rhombohedral F$_6$InSc [R$\bar{3}$], gap: HSE06, wavelength: 589, thickness: 500 by r2SCAN+rVV10 with independent particles and HSE06's gap → ion-clamped dielectric constant within the independent-particle approximation (IPA) 2.19
trigonal B$_2$F$_6$H$_2$Mg [P$\bar{3}$], gap: HSE06, wavelength: 589, thickness: 500 by r2SCAN with independent particles and HSE06's gap → ion-clamped dielectric constant within the independent-particle approximation (IPA) 1.81
tetragonal cadmium metaphosphate (CdP$_2$O$_6$) [I$\bar{4}$], gap: HSE06, wavelength: 589, thickness: 500 by r2SCAN with independent particles and HSE06's gap → ion-clamped dielectric constant within the independent-particle approximation (IPA) 2.47
vacancy-ordered double perovskite cesium hexabromostannate [Fm$\bar{3}$m], gap: HSE06, wavelength: 589, thickness: 500 by r2SCAN+rVV10 with independent particles and HSE06's gap → ion-clamped dielectric constant within the independent-particle approximation (IPA) 3.58